Q: What does r²SCAN+rVV10+SOC give for the (10-10) facet of scandium ruthenium phosphide Sc₆RuP₂ (space group P-62m) (18.5 Å film)?
A: The density of electronic states g(E) within roughly 0.2 eV on either side of the Fermi level is 0.964 states/eV per atom.

Q: What does vdW-DF2 give for SrCuAs (space group P-6m2)?
A: The density of electronic states g(E) within roughly 0.2 eV on either side of the Fermi level is 0.216 states/eV per atom and the average electron speed at the Fermi level is 3.237 10⁵ m/s.

Q: What does DFT (PBEsol) give for the (110) facet of TiTaNbRh intermetallic (space group F-43m) (4.5 Å film) (remark: doubtful)?
A: The density of electronic states g(E) within roughly 0.2 eV on either side of the Fermi level is 0.878 states/eV per atom.

Task: estimate the DFT (r2SCAN) result for the (0001) facet of BaAu₃Bi₃ intermetallic (space group P6₃/m) (4.8 Å film) (remark: doubtful).
Answer: density of electronic states g(E) within roughly 0.2 eV on either side of the Fermi level 0.493 states/eV per atom

Task: estimate the optB88-vdW result for the (100) facet of SrMgZnGa₂ intermetallic (space group I-4m2) (8.7 Å film).
Answer: density of electronic states g(E) within roughly 0.2 eV on either side of the Fermi level 0.484 states/eV per atom

Task: estimate the optB88-vdW result for WRu₃ intermetallic (space group I4/mmm).
Answer: density of electronic states g(E) within roughly 0.2 eV on either side of the Fermi level 0.843 states/eV per atom

Task: estimate the hybrid DFT (HSE06) result for the (001) facet of Ti₃Cu₂Al₄ intermetallic (space group C2/m) (20.3 Å film).
Answer: density of electronic states g(E) within roughly 0.2 eV on either side of the Fermi level 0.391 states/eV per atom

Task: estimate the hybrid DFT (HSE06) result for the (101) surface of Y5CuGa4 (space group P4/mmm) (13.7 Å film).
Answer: density of electronic states g(E) within roughly 0.2 eV on either side of the Fermi level 0.476 states/eV per atom

Task: estimate the hybrid DFT (HSE06) result for the (100) facet of K2NiF4-type Sr₂RuO₄ (5.7 Å film).
Answer: density of electronic states g(E) within roughly 0.2 eV on either side of the Fermi level 0.310 states/eV per atom

Task: estimate the r²SCAN+rVV10 result for Ti₂Ru₃Ni₂Al₃ intermetallic (space group P4mm).
Answer: density of electronic states g(E) within roughly 0.2 eV on either side of the Fermi level 0.307 states/eV per atom

Q: What does hybrid DFT (HSE06) give for the (0001) facet of copper silicide Cu₃Si (space group P6₃/mmc) (4.1 Å film) (remark: doubtful)?
A: The density of electronic states g(E) within roughly 0.2 eV on either side of the Fermi level is 0.303 states/eV per atom.

Task: estimate the DFT (r2SCAN) result for the (110) surface of Fe7Ga3 (space group C2/m) (10.5 Å film).
Answer: density of electronic states g(E) within roughly 0.2 eV on either side of the Fermi level 0.477 states/eV per atom and largest atomic spin magnetic moment 3.000 μ_B

Q: What does hybrid DFT (HSE06) give for the (010) surface of Pd2Ni3GeSi3 (space group Amm2) (10.7 Å film)?
A: The density of electronic states g(E) within roughly 0.2 eV on either side of the Fermi level is 0.265 states/eV per atom.

Task: estimate the r²SCAN+SOC result for the (100) facet of Ta₅Mo intermetallic (space group C2/m) (4.9 Å film).
Answer: density of electronic states g(E) within roughly 0.2 eV on either side of the Fermi level 0.591 states/eV per atom

Q: What does DFT-LDA give for Ca2Pd6Ga (space group C2/m)?
A: The density of electronic states g(E) within roughly 0.2 eV on either side of the Fermi level is 0.385 states/eV per atom.

Task: estimate the DFT (PBEsol) result for the (110) facet of Ti₅CN₄ (space group I4/mmm) (6.3 Å film).
Answer: density of electronic states g(E) within roughly 0.2 eV on either side of the Fermi level 0.348 states/eV per atom

Q: What does hybrid DFT (HSE06) give for WCu₄Al₃ intermetallic (space group P4/mmm)?
A: The density of electronic states g(E) within roughly 0.2 eV on either side of the Fermi level is 0.143 states/eV per atom.

Q: What does hybrid DFT (HSE06) give for the (110) facet of WCo₂Al intermetallic (space group P4/mmm) (5.7 Å film)?
A: The density of electronic states g(E) within roughly 0.2 eV on either side of the Fermi level is 0.528 states/eV per atom.

Q: What does DFT (r2SCAN) give for the (010) facet of hafnium niobium nickel silicide HfNbNiSi₂ (space group C2/m) (3.8 Å film)?
A: The density of electronic states g(E) within roughly 0.2 eV on either side of the Fermi level is 0.490 states/eV per atom.

Task: estimate the DFT (PBEsol) result for the (100) facet of LaCo₂SiP (space group I4mm) (5.9 Å film).
Answer: density of electronic states g(E) within roughly 0.2 eV on either side of the Fermi level 0.721 states/eV per atom and largest atomic spin magnetic moment 0.000 μ_B

Q: What does DFT (PBEsol) give for the (010) surface of Y6Zn5Al (space group Cmmm) (7.5 Å film)?
A: The density of electronic states g(E) within roughly 0.2 eV on either side of the Fermi level is 0.808 states/eV per atom.

Q: What does DFT (r2SCAN) give for the (001) facet of magnesium silver fluoride MgAgF₄ (space group P2₁/c) (13.5 Å film)?
A: The density of electronic states g(E) within roughly 0.2 eV on either side of the Fermi level is 0.571 states/eV per atom.

Q: What does TASK give for the (001) facet of zirconium arsenide Zr₃As₂ (space group Pnma) (10.1 Å film)?
A: The density of electronic states g(E) within roughly 0.2 eV on either side of the Fermi level is 0.552 states/eV per atom.

Task: estimate the HSE03 result for an isolated sheet of AgC₂S₂O₆F₆ (space group P-1) (2 layers).
Answer: density of electronic states g(E) within roughly 0.2 eV on either side of the Fermi level 0.105 states/eV per atom

Task: estimate the DFT (PBEsol) result for the (110) surface of Zr2Ru3PdSi3 (space group Amm2) (3.5 Å film) (remark: doubtful).
Answer: density of electronic states g(E) within roughly 0.2 eV on either side of the Fermi level 0.724 states/eV per atom

Task: estimate the HSE03 result for the (0001) surface of TaCo3 (space group P63/mmc) (6.2 Å film).
Answer: density of electronic states g(E) within roughly 0.2 eV on either side of the Fermi level 0.255 states/eV per atom, spin polarization near E_F -43.29 % and largest atomic spin magnetic moment 1.631 μ_B

Task: estimate the MGGAC result for a (100) film of BaRuIrAs2 (about 8 Å thick, with Rh for the outermost Ru).
Answer: density of electronic states g(E) within roughly 0.2 eV on either side of the Fermi level 0.490 states/eV per atom

Task: estimate the DFT (PBEsol) result for the (010) facet of Au₂Al intermetallic (space group Cmc2₁) (8.8 Å film).
Answer: density of electronic states g(E) within roughly 0.2 eV on either side of the Fermi level 0.367 states/eV per atom

Task: estimate the HISS+SOC result for the (010) facet of Ir₂Rh₃ intermetallic (space group P2₁/m) (7.6 Å film).
Answer: density of electronic states g(E) within roughly 0.2 eV on either side of the Fermi level 0.891 states/eV per atom

Q: What does AM05 give for BaCa6 (space group R-3)?
A: The density of electronic states g(E) within roughly 0.2 eV on either side of the Fermi level is 1.329 states/eV per atom.

Task: estimate the vdW-DF3-opt1 result for the (110) facet of ordered Sr₁.₅Ca₀.₅Zn (space group P4/mmm) (8.2 Å film) (remark: doubtful).
Answer: density of electronic states g(E) within roughly 0.2 eV on either side of the Fermi level 1.107 states/eV per atom

Q: What does hybrid DFT (HSE06) give for the (100) facet of Ba₈Ca intermetallic (space group I4/mmm) (6.4 Å film)?
A: The density of electronic states g(E) within roughly 0.2 eV on either side of the Fermi level is 1.647 states/eV per atom.